compound, system, method, remark, "surface excess stress per side of the slab, parallel to the 5.06 Å cell axis (negative if compressive) [N/m]", "surface excess stress per side of the slab, at right angles to the 5.06 Å cell axis (negative if compressive) [N/m]", magnitude of the excess stress σ_xy per face (x along the 5.06 Å cell edge) [N/m]
isolated slab with 6 metal-atom layers built from bulk ferroelectric Pca21 ZrO2 in the (001) orientation, "polar c axis, 4 H2O adsorbed on each surface per 27 Å² cell, surfaces labeled by the as-cut polarization", r2SCAN+rVV10, "not checked against measurements; the film left that phase as it relaxed, and what it became depends on the search", -5.75, -6.57, 0.24